Calculated properties

Calculations on LaHf2Zn3In6 [C2/m] with r2SCAN+SOC yield a formation energy per atom of -0.26 eV/atom.
With HSE06, we obtain for Ag2GaBO4 [I-4] (+0.75% biaxial strain in the (001) plane) an ε_⊥ (normal to the (001) plane) of -1.181 %.
With HISS+SOC, we obtain for Cs2SiH6 [Fm-3m] a calculated VBM–CBM gap of 3.86 eV.
With WC, we obtain for Ba2Sr2Ti2Se5S3 [P1] (remark: doubtful: it includes the strain energy of another functional's geometry) a formation energy per atom of -1.72 eV/atom.
Calculations on ordered YIn0.5Ga0.5 [Amm2] with HSE06 yield an electronic density of states near the Fermi level (within about 0.2 eV) of 0.639 states/eV per atom.
Calculations on stannite Cu2CdSiTe4 [I-42m] with vdW-DF-C09 yield a formation energy per atom of 0.01 eV/atom.
With SevenNet-0 (machine-learned potential), we obtain for LaSc2AlN4 [Pmmm] (remark: doubtful: the cell is unstable against strain in DFT) a G_VRH of 88.51 GPa, a Hill-averaged Young's modulus of 231.2 GPa, an isotropic Poisson ratio (VRH) of 0.306, a longitudinal wave velocity of the polycrystalline aggregate of 7.784 km/s, a v_t (polycrystal) of 4.117 km/s and an elastic Debye temperature θ_D of 592.0 K.
Calculations on half-Heusler TiIrSb (+2.4% uniaxial strain along [110], other dimensions held) with PBEsol yield a total energy per atom referenced to zero strain of 8.232 meV per atom and a tension-positive uniaxial stress of 6.013 GPa.
With PBEsol, we obtain for SrAg5In [I-4m2] a C33 of 143.1 GPa, a C44 of 16.06 GPa, an isotropic Poisson ratio (VRH) of 0.363, a longitudinal wave velocity of the polycrystalline aggregate of 3.546 km/s, a v_t (polycrystal) of 1.646 km/s and an elastic Debye temperature θ_D of 202.5 K.
With DSH, we obtain for FeCuC5N6O [I4mm] a calculated VBM–CBM gap of 6.52 eV.
With evGW0@r2SCAN, we obtain for Na2SrAsF [P4/mmm] a calculated E_g (direct) of 1.857 eV.
With HSEsol, we obtain for TaRu3Al2 [Cmmm] an electronic density of states near the Fermi level (within about 0.2 eV) of 0.198 states/eV per atom.
With r2SCAN+rVV10, we obtain for Zr2SnS5Se [P3m1] (at 3 GPa) a calculated E_g (direct) of 1.363 eV.
Calculations on CoIn2 [I4/mcm] with PBEsol yield a theoretical density of 8.748 g/cm³, a mean nearest-neighbour distance of 2.649 Å, a unit-cell parameter a of 6.230 Å, a c of 5.645 Å and an average distance from the Co site to its 10 nearest neighbors of 2.684 Å. Measurements on CoIn2 (CuMg2 type, Fddd) find a density of 8.68 g/cm³.
Calculations on CaPbSSe [R3m] with r2SCAN yield a formation energy per atom of -1.51 eV/atom.
With PBEsol, we obtain for Ni2AuAl [P4/mmm] a volume of 12.6 Å3/atom.